Simulation summary

Crystal, Space group, Case, Theory, Remark, Result, measured
L10 CoPt, P4/mmm, "(110) surface plane, 5.6 Å film", DFT (PBEsol), -, magnetic moment 1.2 μB/atom, -
OsFeNi2B4, Pm, -, DFT (PBE), -, mean nearest-neighbour (NN) distance of iron for a coordination number of 7 2.139 Å; mean nearest-neighbour (NN) distance of nickel for a coordination number of 7 2.194 Å, -
graphite (C), P63/mmc, "neutral C vacancy (site 1 of 2), 48-atom cell, from the pure elements", CHGNet 0.3.0 (machine-learned potential), doubtful: it includes the strain energy of another functional's geometry, E_f 6.3 eV, -
GaAlB2N4, P3m1, -, DFT (PBE), -, volume per atom 9 A^3/atom, -
α-quartz silicon dioxide, P3221, "(0001) surface plane, 5.5 Å film", r2SCAN meta-GGA, -, ionization energy 8.6 eV, SiO2 (amorphous): ionisation energy = 9.4 eV
Ga4Al3InO12, R3, -, DFT (PBE), -, volume per atom 10 A^3/atom, -
Sc2In2Al3GaO12, R3, -, DFT-LDA, doubtful: it includes the strain energy of another functional's geometry, heat of formation -2.9 eV atom⁻¹, -
Ge5Sn, P3m1, "neutral germanium vacancy (V_Ge) (site 3 of 5), 24-atom cell", PW91, -, D(E) averaged from about 0.4 eV below to about 0.4 eV above EF 0.247 states/eV per atom, -